First-principles data

According to PBEsol on HSE06 geometries, Hg on Ge's site in rutile GeO2 (P42/mnm) (charge 0, spin 1, about D2h symmetry, nucleus: Ge with 6 O at 1.87 to 1.89 Å, 3.47 Å from the atom with the most spin, mean of 4 alike) has an e²qQ/h of ⁷³Ge of 12.4 MHz and an integrated spin magnetization in the atom's Voronoi volume of 0.001 electrons. According to r2SCAN+rVV10, the reaction Si-O + H2 → Si-H + H-O of one molecule with one Si-O bond in ZrSiO4 (amorphous) (at one 1.61 Å bond picked for a low transition state, with the attacked Si bonded to 4 O, and the leaving O to 1 Si and 1 Zr at an angle of 126° to the bond, in the product) (remark: a learned potential made the glass; the attacked bond doesn't fully break) has an internuclear distance r between the attacked silicon and the leaving oxygen of 1.88 Å, a Si–H attack distance (target atom to the attacking atom of the molecule) of 1.51 Å, an internuclear distance r between the attacking and transferred H atoms of the molecule of 2.25 Å and a leaving O–transferred H separation of 0.97 Å. According to TASK, a single silicon vacancy near the boundary between SiO2 and (110) Si0.75Ge0.25 epitaxially strained to Si (0.8 Å into the Si0.75Ge0.25 from interface 2, at a site bonded to 1 O + 3 Si) (remark: one site in one model; one charge is only metastable; includes a wider rearrangement of the stack; not converged with the cell's size; the same calculation in HSE06 missed its lab check) has a trap energy ET − EV for the 0/-1 transition, with respect to the Si0.75Ge0.25 valence band of 0.85 eV and a trap energy ET − EV for the -1/-2 transition, with respect to the Si0.75Ge0.25 valence band of 1.46 eV. At the detailed balance with unit sticking on rev-vdW-DF2 level, C2H2 on Al/Cu-terminated η2-CuAl(001) (axis setting b < c < a) (remark: this method missed its lab check on binding energies) shows a log10 k_des(200 °C) in s⁻¹ of -4.7, a log10 k_des(300 °C) in s⁻¹ of -1.0 and a log10 k_des(400 °C) in s⁻¹ of 1.6. At the ωB97X-D3(BJ) level, the gas-phase oxidative addition Ir(hfac)(CO) + H2O → IrH(hfac)(OH)(CO) (hfac: hexafluoroacetylacetonate) shows a Hirshfeld charge on Ir in the product of 0.30 e. At the HSE06 level, Ge_Si-Ga_Si in quartz (silicon dioxide) (P3_221, trigonal) (charge 0, spin 1/2, about C1 symmetry, nucleus: O with 1 Ge at 1.81 Å and 1 Ga at 2.01 Å, with the most spin) (remark: HSE06, which gave the structure, may spread the hole too far) shows a Fermi contact hyperfine coupling a_iso of ¹⁷O of -48.0 MHz, a ¹⁷O anisotropic HFCC A_aniso (A∥ = A_iso + 2A_aniso) of -132 MHz, a ¹⁷O CQ of -13.5 MHz, a ηQ of 0.73, an integrated spin magnetization in the atom's Voronoi volume of 0.896 electrons and a net s-electron spin within the atom's projector augmented-wave sphere of 0.013 electrons. According to r2SCAN, a Ga atom (bonded to 4 O; 3.24 Å from the defect) at an O vacancy holding one H (charge -1; as H on metal; the missing O was bonded to 3 Ga; nearest metals Ga at 1.9 Å, Ga at 1.9 Å, Ga at 2.0 Å, Ga at 2.6 Å and Ga at 3.2 Å) in a-Ga2O3 (remark: such values missed their lab check; a learned potential made the glass; metals trap two of the electrons) has a ⁷¹Ga quadrupolar coupling constant C_Q of 6.9 MHz and an asymmetry parameter η of the electric field gradient tensor of 0.74. According to PBEsol on HSE06 geometries, Li_i-C_O in monoclinic hafnium dioxide (P2_1/c, monoclinic) (charge 0, spin 1/2, on the O site with 4 Hf at a mean 2.20 Å, about C1 symmetry, nucleus: Li with 4 O at 1.83 to 2.16 Å, 1 C at 2.09 Å and 2 Hf at 2.44 to 2.55 Å, part of the defect, 2.09 Å from the atom with the most spin) has a ⁷Li isotropic hyperfine coupling constant of -3.01 MHz, an axial component b of the ⁷Li hyperfine tensor (A∥ = A_iso + 2b) of 1.61 MHz, a ⁷Li quadrupole coupling constant (QCC) of 0.15 MHz and an integrated spin magnetization in the atom's Voronoi volume of 0.000 electrons. According to RPBE//rev-vdW-DF2, the reaction Co(iPr-dad)2* → Co(iPr-dad)* + iPr-dad* on Co/Si-terminated CoSi2(110) (iPr-dad: 1,4-diisopropyl-1,4-diazabutadiene) (remark: the reactant is unbound in this method, so this means little) has an activation energy (Ea) relative to the adsorbed reactant state of 1.53 eV. According to r2SCAN molecular dynamics, the recoil ejection of Cu from the surface of initially bare Cu(111), then modified (added O: 4.6 per nm²) (kick along the outward normal to the Cu atom, which has 9 Cu-Cu and 1 Cu-O bonds to the surface and lies 1.10 Å below the highest atom, 0.66 nm² cell at 0 K, one trajectory after a recoil of 6.947 eV) has a restoring force on the copper atom at t = 13.01 fs of 1.70 eV/Å, a restoring force on the copper atom at t = 23.59 fs of 1.11 eV/Å, a restoring force on the copper atom at t = 36.99 fs of 1.62 eV/Å, a restoring force on the copper atom at t = 49.1 fs of 1.82 eV/Å, a restoring force on the copper atom at t = 65.36 fs of 1.72 eV/Å and a restoring force on the copper atom at t = 83.3 fs of 1.60 eV/Å. According to r2SCAN with HSE06 band edges, Pt on Li's site in ferroelectric LiNbO3 (R3c) (remark: spin-orbit coupling matters here, and is left out; less sure for a partly filled d or f shell; an unsure finite-size correction; the host's gap is unsure) has a charge-state transition level (+4/+3) referenced to the VBM of 0.99 eV and a charge-state transition level (+4/+3) under the CBM of 4.04 eV. According to ωB97M-V/SMD//B3LYP-D4 with no outer waters, Zr(C4H4O6)(OH)(H2O)4⁺ (aq) (distorted pentagonal bipyramidal, singlet, ligand bound by 1 alcohol O and 1 carboxyl O, protonated at alcohol O and carboxyl O; ligand, in any protonation state: L-tartrate) has a Wiberg bond index (WBI) of the Zr–O(alcohol) bond to the ligand of 0.78, a WBI of the Zr–O bond to the ligand's carboxyl group of 0.50, a Zr-OH bond order (Wiberg) of 0.97, a smallest Wiberg bond order among the Zr–OH2 bonds of 0.30 and a largest Wiberg index between zirconium and any aqua ligand of 0.34.